Calculated properties

Calculations on TaCsB2O6 (space group Cm, monoclinic) with r²SCAN+rVV10 yield a calculated energy band gap of 3.87 eV.
Calculations on ScReC2 (space group P63/mmc) with GGA-PBE yield a calculated energy band gap of 0.00 eV.
With HSE, we obtain for sodium lithium vanadium oxide (NaLi2VO4) (space group I-42m, tetragonal) a calculated energy band gap of 5.43 eV.
With HSE, we obtain for cesium zinc sulfide (Cs2Zn3S4) (space group Ibam, orthorhombic) a calculated energy band gap of 3.90 eV.
With HSE, we obtain for lithium iron sulfide (LiFeS2) (space group R3m, rhombohedral) a calculated energy band gap of 1.88 eV.
With HSE, we obtain for francium magnesium tin telluride (Fr2MgSnTe4) (space group C2/c, monoclinic) a calculated energy band gap of 1.35 eV.
Experimentally, TiCaO3 (Pnma) has a band gap of 3.62 eV. Calculations on orthorhombic TiCaO3 with DD-r²SCANH yield a calculated energy band gap of 4.32 eV.
Calculations on lithium strontium aluminum oxide (LiSr2AlO4) (space group Cmc21, orthorhombic) with GGA-PBE yield a calculated energy band gap of 3.16 eV.
Calculations on barium molybdenum oxide (Ba4Mo3O13) (space group I-43m, cubic) with GGA-PBE yield a calculated energy band gap of 2.95 eV.
When CuInTe2 (I-42d) is measured, the band gap is 0.95 eV (chalcopyrite, 298 K). Calculations on copper indium telluride (CuInTe2) (space group I-42d, tetragonal) with HSE yield a calculated energy band gap of 1.02 eV.
Calculations on KSbSe2 (space group C2/c, monoclinic) with r²SCAN yield a calculated energy band gap of 1.51 eV.
Calculations on Fe2O(AsO4) (space group P21/c) with r²SCAN+U yield a calculated energy band gap of 1.15 eV.
With HSE, we obtain for GaSrGeH (space group P3m1, trigonal) a calculated energy band gap of 1.04 eV.
With HSE, we obtain for NaLaS2 (space group P63mc) a calculated energy band gap of 3.49 eV.
Calculations on barium strontium silver phosphide (BaSrAg2P2) (space group Pmma, orthorhombic) with HSEsol yield a calculated energy band gap of 0.62 eV.
In experiments on ZnLi2GeS4 (Pc), the band gap is 3.49 eV (β, monoclinic). Calculations on ZnLi2GeS4 (space group Pc, monoclinic) with HSE yield a calculated energy band gap of 3.90 eV.